Computed values

According to r²SCAN, AsGa5P4 (space group #82) has a lowest Γ-point phonon frequency excluding acoustic modes (imaginary reported as negative) of 110.6 cm⁻¹.
At the PET-MAD-S 1.6 (machine-learned potential) level, cubic ClCsO4 (+0.8% isotropic strain within the (001) plane) shows a lowest Γ-point phonon frequency excluding acoustic modes (imaginary reported as negative) of 56.68 cm⁻¹.
According to CHGNet 0.3.0+D3(BJ) (machine-learned potential), 1T-HfSe2 (space group P-3m1) (+1.5% biaxial strain in the (0001) plane) has a lowest Γ-point phonon frequency excluding acoustic modes (imaginary reported as negative) of 92.69 cm⁻¹.
At the DFT-LDA level, Sc2Se3 (scandium(III) selenide) (space group #166) shows a lowest Γ-point phonon frequency excluding acoustic modes (imaginary reported as negative) of 69.09 cm⁻¹.
At the GGA-PBEsol level, ZrTiO4 (zirconium titanate) (space group #119) (+1% axial strain in the [110] direction) shows a lowest Γ-point phonon frequency excluding acoustic modes (imaginary reported as negative) of -147.7 cm⁻¹.
According to r²SCAN, TiC (titanium monocarbide) (space group #186) has a lowest Γ-point phonon frequency excluding acoustic modes (imaginary reported as negative) of -51.97 cm⁻¹.
At the MACE-MPA-0 (machine-learned potential) level, Mg3FeF8 (space group Cmmm) shows a lowest Γ-point phonon frequency excluding acoustic modes (imaginary reported as negative) of 95.23 cm⁻¹.
At the GGA-PBE level, B3InN4 (space group #187) shows a lowest Γ-point phonon frequency excluding acoustic modes (imaginary reported as negative) of -545.1 cm⁻¹.